First-principles data

We ran rev-vdW-DF2 on Hf2TiVTe8 (space group C2/m) and found that its magnetization M is 0.11 μ_B/atom. We ran PBEsol+DMFT on cubic Nb$_3$Se (space group No. 223) and found that its long-time d-shell moment in the paramagnet (maximum over sites) is 0.057 Bohr magnetons, its largest instantaneous d-electron local moment is 1.723 Bohr magnetons and its quasiparticle mass enhancement is 1.087. When neutral antisite S on the Hg sublattice ($\mathrm{S_{Hg}}$) (site 3 of 3) in trigonal CdHg$_3$S$_6$Zn$_2$ (space group No. 156) (36-atom cell, chemical potentials of the pure elements) is calculated with optB88-vdW (remark: doubtful: it includes the strain energy of another functional's geometry), the ΔE$_f$ is 1.72 eV. When Mg3Mn2SnBr18 (space group P-1) is calculated with MACE-MPA-0 (machine-learned potential), the bulk modulus is 17 GPa. When MgMnSn4 (space group Fmmm) is calculated with hybrid DFT (HSE06), the electronic density of states near the Fermi level (within about 0.4 eV) is 0.381 states/eV per atom and the largest atomic spin magnetic moment is 3.813 Bohr magnetons. When Sr at the La position ($\mathrm{Sr_{La}}$) (10-fold site) in rhombohedral Ir$_2$La$_3$ (space group No. 148) (x_Sr = 11.1%) is calculated with DFT (r2SCAN), the lattice parameter a is 9.006 Å, the cell length c is 17.28 Å, the mean distance between the dopant and its 10 nearest neighbours is 3.344 Å and the change in average atomic volume is 0.731 %. We ran DFT (r2SCAN) on a (010)-oriented surface of monoclinic Au$_3$GaSn (space group No. 11) (4.2 Å thick layer) and found that its average distance from each atom to its closest neighbor is 2.689 Å, its distance between the top and bottom atomic planes of the slab is 3.195 Å and its minimum interatomic distance is 2.633 Å. We ran DFT (PBEsol) on SrCa2PSb (space group P4mm) and found that its average volume per atom is 33.6 Å3/atom. When Ga12TeSe5S4 (space group P2/m) is calculated with DFT (r2SCAN), the computed energy gap is 0.00 eV. When a (110)-oriented surface of cubic CoMnRuSi (space group No. 216) (6.1 Å thick layer) is calculated with DFT (PBEsol), the work function Φ is 4.75 eV. We ran DFT (PBEsol) on rhombohedral Co$_2$IrPt (space group No. 166) and found that its ΔH$_f$ is 0.04 eV atom⁻¹. When a (11-20)-oriented surface of hexagonal Ag$_3$Cu (space group No. 187) (8.4 Å thick layer) is calculated with MS-B86bl, the work function Φ is 3.95 eV. When orthorhombic BaO$_4$Pb$_2$Sr (space group No. 65) is calculated with DFT (r2SCAN), the Voigt–Reuss–Hill shear modulus is 44.19 GPa, the isotropic Young's modulus in the Voigt–Reuss–Hill (VRH) scheme is 114.2 GPa, the ν (Hill average) is 0.292, the v$_L$ (polycrystal) is 4.351 km s⁻¹, the isotropic aggregate V$_S$ is 2.358 km s⁻¹ and the Debye temperature derived from elastic moduli is 296.9 K. We ran DFT (r2SCAN) on Sr3Mg9Zn2 (space group Immm) and found that its lattice parameter a is 4.906 Å, its cell length b is 11.07 Å and its cell length c is 14.19 Å. We ran DFT (PBEsol) on Rh at the Si position ($\mathrm{Rh_{Si}}$) in monoclinic Lu$_2$O$_7$Si$_2$ (space group No. 12) (x_Rh = 25%) and found that its total magnetization of the cell is 1 Bohr magnetons and its largest atomic spin magnetic moment is 0.466 Bohr magnetons. When rhombohedral Al$_2$Ga$_4$N$_5$P (space group No. 146) is calculated with hybrid DFT (HSE06), the lattice parameter a is 5.660 Å and the cell length c is 15.93 Å. We ran DFT (PBEsol) on a (001)-oriented surface of orthorhombic CaGeMg (space group No. 62) (8.3 Å thick layer) and found that its IP is 2.69 eV. When a (110) film of YbIr (about 12 Å thick) is calculated with HSE12, the computed energy gap is 0.00 eV. When Pt at the Fe position ($\mathrm{Pt_{Fe}}$) (site 4 of 4) in tetragonal Co$_5$Fe$_7$Ni$_2$ (space group No. 123) (x_Pt = 14.3%) is calculated with HSEsol, the electronic density of states near the Fermi level (within about 0.4 eV) is 0.223 states/eV per atom, the spin polarization around the Fermi energy is -3.12 %, the total magnetization of the cell is 30.52 Bohr magnetons and the largest atomic spin magnetic moment is 3.369 Bohr magnetons. When Sb at the Si position ($\mathrm{Sb_{Si}}$) in akimotoite (MgO$_3$Si) (space group No. 148) (substituted fraction x = 1/8) is calculated with DFT (r2SCAN), the lattice parameter a is 4.829 Å, the cell length c is 13.59 Å, the mean distance between the dopant and its 6 nearest neighbours is 2.074 Å and the change in average atomic volume is 4.402 %. When a neutral vacancy on the Pb sublattice ($\mathrm{V_{Pb}}$) (site 1 of 3) in triclinic MgPb$_3$S$_3$Se (space group No. 1) (supercell size: 32 atoms) is calculated with hybrid DFT (HSE06), the computed largest spacing between adjacent energy levels near the Fermi level is 1.439 eV and the computed ε(lowest unoccupied) − ε(highest occupied) is 0.000 eV. When the (100) surface of SrPdZnGe2 (space group I-4m2) (6.4 Å film) is calculated with hybrid DFT (HSE06) (remark: doubtful), the electronic density of states near the Fermi level (within about 0.2 eV) is 0.337 states/eV per atom. When tetragonal H$_4$Na$_2$Ni (space group No. 139) is calculated with PBEsol+DMFT, the long-time d-shell moment in the paramagnet (maximum over sites) is 0.107 Bohr magnetons and the largest instantaneous d-electron local moment is 0.971 Bohr magnetons. We ran DFT (PBEsol) on tetragonal FePt$_2$ (space group No. 139) and found that its average volume per atom is 13.9 Å3/atom.